Simulation summary

When vacancy-mediated cobalt diffusion in MoSi2 (molybdenum disilicide) (I4/mmm, #139) (on Mo's site, paired with a vacancy of Mo) is calculated with DFT-r2SCAN, the Bader charge of Co (at the transition state) is -0.31 e, the magnetic moment of Co (at the transition state) is 0 μB, the relaxation volume (at the transition state) is 1.6 Å³, the shortest Co-Si distance (at the transition state) is 2.42 Å and the shortest Co-Mo distance (at the transition state) is 2.98 Å.
We ran DFT-r2SCAN on interstitial Co in a-SiCN:H with 21 at.% H (charge +3, mean over cells' lowest sites) (remark: the glass is a bond-switching model; the guest binds to a flaw of the glass in some cells) and found that its Bader charge of Co is 0.69 e and its net spin moment is 2 μB.
When Co migration by the interstitial mechanism in Ni2Si (Pnma) (axes b < a < c) is calculated with DFT-r2SCAN, the Bader charge of Co (in the lowest state) is 0.01 e, the magnetic moment of Co (in the lowest state) is 0.91 μB, the relaxation volume (in the lowest state) is 17.7 Å³, the shortest Co-Si distance (in the lowest state) is 2.33 Å and the shortest Co-Ni distance (in the lowest state) is 2.56 Å.
When an extra Co atom in amorphous Sc2O3 (charge +1, mean over cells' lowest sites) is calculated with DFT-r2SCAN (remark: a learned potential made the glass), the Bader charge of Co is 0.74 e and the net spin moment is 2 μB.